First-principles data

At the LDA level, MgCd2Zn3O6 in P3m1 shows a cell parameter a of 3.290 Å and a lattice parameter c of 16.33 Å.